Computed values

Within LAK on r2SCAN geometries, a Zn atom (neighbours O at 1.87, 1.91, 2.03 and 2.05 Å; nearest metal Zn at 2.72 Å; 6.49 Å from the defect) at an O vacancy holding one H (charge 0; as H on metal; the missing O was bonded to 2 Ga and 1 Zn; nearest metals Ga at 1.8 Å, Ga at 1.9 Å, Zn at 3.3 Å, Ga at 3.3 Å and Ga at 3.3 Å) in amorphous ternary oxide containing gallium and zinc in a mole ratio of 2 to 1 (remark: not checked against measurements; a learned potential made the glass; the structure isn't a minimum in HSE06; it may ionize in a larger cell; the isotropic part lacks core polarization; this form is never the stable one in HSE06) is found to have a Fermi contact term a$_{iso}$ for ⁶⁷Zn of 14.4 MHz, a ⁶⁷Zn HFC tensor principal value of least magnitude of 13.5 MHz, a ⁶⁷Zn hyperfine principal value (intermediate in magnitude) of 14.0 MHz and a ⁶⁷Zn hyperfine principal value (largest in magnitude) of 15.6 MHz.
A Zn atom (neighbours O at 1.92, 1.95, 1.98 and 2.09 Å; nearest metal Ga at 3.07 Å; 2.68 Å from the defect) at an O vacancy with one H 3.4 Å away (charge 0; as H on metal; the missing O was bonded to 1 In, 2 Ga and 1 Zn; the metals nearest to the vacant site are In at 1.8 Å, Zn at 2.0 Å, Ga at 2.5 Å, Ga at 3.2 Å and Ga at 3.3 Å) in a-In–Ga–Zn–O with cation ratio In:Ga:Zn = 1:2:1 was studied in LAK on r2SCAN geometries (remark: not checked against measurements; a learned potential made the glass; the isotropic part lacks core polarization; this form is never the stable one in HSE06), where its Fermi contact term a$_{iso}$ for ⁶⁷Zn equals 16.0 MHz, its ⁶⁷Zn HFC tensor principal value of least magnitude equals 14.6 MHz, its ⁶⁷Zn hyperfine principal value (intermediate in magnitude) equals 15.2 MHz and its ⁶⁷Zn hyperfine principal value (largest in magnitude) equals 18.3 MHz.
A Zn atom (neighbours O at 1.91, 1.92 and 1.98 Å; nearest metal Zn at 2.60 Å; 1.93 Å from the defect) at an O vacancy holding one H (charge 0; as H on metal; the missing O was bonded to 4 Zn; nearest metals Zn at 1.9 Å, Zn at 1.9 Å, Zn at 2.2 Å, Zn at 2.7 Å and Zn at 2.9 Å) in amorphous Ga-Zn oxide (Ga:Zn = 1:5) was studied in r²SCAN (remark: not checked against measurements; a learned potential made the glass; it may ionize in a larger cell; the isotropic part lacks core polarization; this form is never the stable one in HSE06), where its Fermi contact term a$_{iso}$ for ⁶⁷Zn equals 219 MHz, its ⁶⁷Zn HFC tensor principal value of least magnitude equals 207 MHz, its ⁶⁷Zn hyperfine principal value (intermediate in magnitude) equals 211 MHz and its ⁶⁷Zn hyperfine principal value (largest in magnitude) equals 237 MHz.
A Zn atom (neighbours O at 1.88, 1.92 and 1.93 Å; nearest metal Zn at 2.80 Å; 2.32 Å from the defect) at an O vacancy with one H 4.2 Å away (charge 0; as H on metal; the missing O was bonded to 2 In and 1 Ga; the metals nearest to the vacant site are Ga at 1.9 Å, Zn at 1.9 Å, Zn at 2.3 Å, In at 3.1 Å and Ga at 3.8 Å) in amorphous In-Ga-Zn oxide (In:Ga:Zn = 1:3:2) was studied in LAK on r2SCAN geometries (remark: not checked against measurements; a learned potential made the glass; the isotropic part lacks core polarization; this form is never the stable one in HSE06), where its Fermi contact term a$_{iso}$ for ⁶⁷Zn equals 8.0 MHz, its ⁶⁷Zn HFC tensor principal value of least magnitude equals 4.7 MHz, its ⁶⁷Zn hyperfine principal value (intermediate in magnitude) equals 6.7 MHz and its ⁶⁷Zn hyperfine principal value (largest in magnitude) equals 12.5 MHz.
The metal with the most spin at an O vacancy holding one H (charge 0; with one electron trapped on metals) in amorphous ternary oxide containing gallium and zinc in a mole ratio of 1 to 2 was studied in r²SCAN (remark: not checked against measurements; a learned potential made the glass; the isotropic part lacks core polarization; such forms are almost never the stable ones; some sites may ionize in a larger cell; some sites aren't minima in HSE06), where its average Fermi contact coupling A$_{iso}$ of ⁶⁷Zn over the 8 sites where that is Zn equals 449 MHz, its minimum ⁶⁷Zn A$_{iso}$ over 8 sites where that is Zn equals 299 MHz, its ⁶⁷Zn A$_{iso}$, maximum over the 8 sites where that atom is Zn equals 697 MHz and its 1σ spread of ⁶⁷Zn A$_{iso}$ over 8 sites where that metal is Zn equals 169 MHz.
Within HSE06 on r2SCAN geometries, a Zn atom (neighbours O at 1.93, 1.99, 2.00, 2.18 and 2.33 Å; nearest metal Ga at 2.97 Å; 5.13 Å from the defect) at an O vacancy (charge +1; the missing O was bonded to 3 Ga; nearest metals Ga at 1.9 Å, Ga at 2.1 Å, Ga at 2.9 Å, Ga at 3.0 Å and Zn at 3.5 Å) in amorphous Ga-Zn oxide (Ga:Zn = 5:1) (remark: not checked against measurements; a learned potential made the glass; the isotropic part lacks core polarization; this form is never the stable one in HSE06) is found to have a Fermi contact term a$_{iso}$ for ⁶⁷Zn of 11.9 MHz, a ⁶⁷Zn HFC tensor principal value of least magnitude of 11.3 MHz, a ⁶⁷Zn hyperfine principal value (intermediate in magnitude) of 11.4 MHz and a ⁶⁷Zn hyperfine principal value (largest in magnitude) of 13.1 MHz.
A Zn atom (neighbours O at 1.87, 1.96 and 1.96 Å; nearest metal Zn at 2.91 Å; 2.21 Å from the defect) at an O vacancy holding one H (charge 0; as H on metal; the missing O was bonded to 2 Ga and 2 Zn; nearest metals Ga at 1.7 Å, Ga at 1.9 Å, Zn at 2.2 Å, Zn at 2.4 Å and Zn at 3.5 Å) in amorphous ternary oxide containing gallium and zinc in a mole ratio of 1 to 1 was studied in LAK on r2SCAN geometries (remark: not checked against measurements; a learned potential made the glass; the isotropic part lacks core polarization; this form is never the stable one in HSE06), where its Fermi contact term a$_{iso}$ for ⁶⁷Zn equals 49.1 MHz, its ⁶⁷Zn HFC tensor principal value of least magnitude equals 39.9 MHz, its ⁶⁷Zn hyperfine principal value (intermediate in magnitude) equals 46.1 MHz and its ⁶⁷Zn hyperfine principal value (largest in magnitude) equals 61.4 MHz.
A Zn atom (neighbours O at 1.85, 1.86 and 1.94 Å; H at 1.75 Å; nearest metal In at 3.08 Å; 1.75 Å from the defect) at interstitial H (charge 0; as H on metal; nearest metals Zn at 1.8 Å, In at 2.2 Å, In at 2.8 Å, In at 3.0 Å and Zn at 3.1 Å) in amorphous ternary oxide containing indium and zinc in a mole ratio of 5 to 1 was studied in LAK on r2SCAN geometries (remark: a learned potential made the glass; the structure isn't a minimum in HSE06; the isotropic part lacks core polarization; this form is never the stable one in HSE06), where its Fermi contact term a$_{iso}$ for ⁶⁷Zn equals -58.9 MHz, its ⁶⁷Zn HFC tensor principal value of least magnitude equals -44.9 MHz, its ⁶⁷Zn hyperfine principal value (intermediate in magnitude) equals -53.3 MHz and its ⁶⁷Zn hyperfine principal value (largest in magnitude) equals -78.5 MHz.
Within r²SCAN, a Zn atom (neighbours O at 1.88, 1.90 and 2.05 Å; nearest metal In at 2.90 Å; 1.92 Å from the defect) at an O vacancy with one H 3.5 Å away (charge 0; as H on metal; the missing O was bonded to 2 In, 1 Ga and 1 Zn; the metals nearest to the vacant site are Zn at 1.9 Å, In at 1.9 Å, Zn at 2.7 Å, In at 2.7 Å and In at 3.5 Å) in a-In–Ga–Zn–O with cation ratio In:Ga:Zn = 4:1:1 (remark: not checked against measurements; a learned potential made the glass; it may ionize in a larger cell; the isotropic part lacks core polarization; this form is never the stable one in HSE06) is found to have a Fermi contact term a$_{iso}$ for ⁶⁷Zn of 209 MHz, a ⁶⁷Zn HFC tensor principal value of least magnitude of 198 MHz, a ⁶⁷Zn hyperfine principal value (intermediate in magnitude) of 202 MHz and a ⁶⁷Zn hyperfine principal value (largest in magnitude) of 227 MHz.
A Zn atom (neighbours O at 1.88, 1.90, 2.14 and 2.16 Å; nearest metal Ga at 2.85 Å; 5.14 Å from the defect) at an O vacancy holding one H (charge 0; as H on metal; the missing O was bonded to 3 In; nearest metals In at 2.1 Å, In at 2.2 Å, In at 2.3 Å, Ga at 3.0 Å and Zn at 3.4 Å) in amorphous In-Ga-Zn oxide (In:Ga:Zn = 4:2:3) was studied in HSE06 on r2SCAN geometries (remark: not checked against measurements; a learned potential made the glass; it may ionize in a larger cell; the isotropic part lacks core polarization; this form is never the stable one in HSE06), where its Fermi contact term a$_{iso}$ for ⁶⁷Zn equals 11.6 MHz, its ⁶⁷Zn HFC tensor principal value of least magnitude equals 10.3 MHz, its ⁶⁷Zn hyperfine principal value (intermediate in magnitude) equals 11.1 MHz and its ⁶⁷Zn hyperfine principal value (largest in magnitude) equals 13.5 MHz.
A Zn atom (neighbours O at 1.97, 1.97, 1.99 and 2.04 Å; nearest metal Zn at 2.93 Å; 4.66 Å from the defect) at an O vacancy with one H 2.1 Å away (charge 0; as H on metal; the missing O was bonded to 4 Zn; the metals nearest to the vacant site are Zn at 1.9 Å, Zn at 2.0 Å, Zn at 2.1 Å, Zn at 2.4 Å and Zn at 2.7 Å) in amorphous ternary oxide containing indium and zinc in a mole ratio of 1 to 5 was studied in HSE06 on r2SCAN geometries (remark: not checked against measurements; a learned potential made the glass; it may ionize in a larger cell; the isotropic part lacks core polarization; this form is never the stable one in HSE06), where its Fermi contact term a$_{iso}$ for ⁶⁷Zn equals 15.9 MHz, its ⁶⁷Zn HFC tensor principal value of least magnitude equals 15.5 MHz, its ⁶⁷Zn hyperfine principal value (intermediate in magnitude) equals 15.6 MHz and its ⁶⁷Zn hyperfine principal value (largest in magnitude) equals 16.5 MHz.